First-principles data

1. Cs4TiO4 (C2/m): MACE-MPA-0 (machine-learned potential) (remark: doubtful: it relaxed to a cell whose proportions differ from the given one's by over 8%; without LO-TO splitting) highest zone-center phonon 593 cm-1
2. LiMnAsO (Pmma): PBEsol formation energy -1.14 eV/atom
3. monoclinic NbAu6Ag (C2/m), -1.2% uniaxial strain along [001]: PBEsol density of states within about 0.2 eV of the Fermi level 0.453 states/eV per atom, energy relative to the unstrained cell 0.548 meV/atom, uniaxial stress, positive in tension -0.867 GPa
4. Tl2O (R-3m): HSE06+D3(BJ) computed band gap 1.04 eV
5. cubic ZnO2 (Pa-3), -3% uniaxial strain along [111]: HSE06 lattice constant a 4.878 Å, density 5.579 g/cm³, mean distance to the nearest neighbour 1.671 Å, shortest distance from Zn to its first shell of neighbours 2.098 Å, longest distance from Zn to its first shell of neighbours 2.117 Å, mean transverse strain 0.903 % [lab value: unstrained ZnO2 (cubic, Pa-3): a = 4.871 Å (X-ray diffraction), density = 5.6 g/cm³ (X-ray density, Z = 4)]
6. monoclinic CaCuO2 (P2_1/m), at 2 GPa: r2SCAN+D3(BJ) density of states within about 0.2 eV of the Fermi level 0.228 states/eV per atom
7. hexagonal Zr3IrCoNiAl3 (P-6): SevenNet-0 (machine-learned potential) volume 16.6 Å³/atom
8. Rh3Ni3Ru2Al8 (P4/mmm), P4/mmm order with 50% unlike pairs: r²SCAN formation energy -0.90 eV/atom
9. C11b Cr2Al (I4/mmm), -2% uniaxial strain along [100]: r²SCAN volume 12.2 Å³/atom
10. tetragonal Rb2TiWN4 (I-4), -1% biaxial strain in the (001) plane: r²SCAN computed band gap 2.05 eV
11. SnZnSSe (P3m1), +3% biaxial strain in the (0001) plane: HSE06 computed smallest direct gap 1.210 eV, hole mass (harmonic mean over directions) 0.406 m_e
12. rhombohedral V3Mn4Si (R-3m), +2% uniaxial strain along [1-100], other dimensions held: PBEsol mean distance to the nearest neighbour 2.429 Å, shortest distance from V to its first shell of neighbours 2.413 Å, longest distance from V to its first shell of neighbours 2.891 Å
13. monoclinic Hg2GaBi5 (Cm): PBEsol volume 27.8 Å³/atom
14. triclinic C6H14N4O4Te2 (P-1), at 0.5 GPa: r2SCAN+D3(BJ) lattice constant a 6.044 Å, lattice constant b 7.647 Å, lattice constant c 8.486 Å, density 2.293 g/cm³, mean distance to the nearest neighbour 1.173 Å, shortest distance from O to its first shell of neighbours 1.212 Å
15. orthorhombic Ti6MnCo (Cmmm): BEEF-vdW (remark: doubtful: it includes the strain energy of another functional's geometry) energy relative to the I4/mmm order -6.570 meV/atom
16. monoclinic Ag2Li2MoO4 (C2/m), on the lattice of Na2Li2MoO4: HSE06 computed band gap 0.00 eV
17. cubic LiCu4In (F-43m): PET-OMat-S (machine-learned potential) longitudinal speed of sound in a polycrystal 4.160 km/s, transverse speed of sound in a polycrystal 2.031 km/s, elastic Debye temperature 280.0 K
18. bcc Cs: LDA elastic constant C44 4.05 GPa, Poisson's ratio (Hill average) 0.289 [lab value: C44 = 1.48 GPa (bcc, single crystal, 78 K), Poisson's ratio = 0.295]
19. orthorhombic PbSiGe2 (Amm2): LDA (remark: doubtful: it includes the strain energy of another functional's geometry) formation energy 0.20 eV/atom
20. tetragonal Pt4Rh (I4/m), on the lattice of Co4Rh: vdW-DF-cx density of states within about 0.2 eV of the Fermi level 1.277 states/eV per atom
21. TaMo2 (Fd-3m), on the lattice of TaV2: PBEsol+DMFT largest lasting moment of a d shell in the paramagnet 0.089 μB, largest instantaneous moment of a d shell 1.726 μB, mass enhancement of the quasiparticles 1.057
22. hexagonal PtZn2Si (P6_3/mmc): PBEsol formation energy -0.34 eV/atom
23. trigonal SnSi4C (P3m1): r2SCAN+rVV10 formation energy 0.30 eV/atom
24. rhombohedral Mo2CoAl3 (R-3m): PBEsol volume 13.5 Å³/atom
25. tetragonal Zr2PtNi3Si4 (P-4m2): PET-OMat-S (machine-learned potential) shear modulus (Hill average) 58.64 GPa, Young's modulus (Hill average) 157.6 GPa, elastic constant C11 233.6 GPa, elastic constant C12 107.4 GPa, elastic constant C13 152.7 GPa, elastic constant C33 230.7 GPa
26. PbI2, sheet: r²SCAN electron effective mass 0.29 m_e
27. tetragonal ordered CuGa0.5Al0.5S2 (I-4): HSE06 electron effective mass 0.23 m_e
28. rhombohedral Ti2CuAl2 (R3m): EAM (force field) bulk modulus 85 GPa
29. orthorhombic ordered Sn0.3Ge0.4Si0.3 (Imm2), +1.5% biaxial strain in the (001) plane: PBEsol volume 25.6 Å³/atom
30. orthorhombic MoRu4Al3 (Pmmm): r²SCAN volume 13.7 Å³/atom
31. tetragonal ScNb4Fe5 (P4/mmm), +2.4% uniaxial strain along [100], other dimensions held: PBEsol magnetic moment 0.30 μB/atom
32. orthorhombic CaGa2Te4 (Cccm): r²SCAN volume 32.0 Å³/atom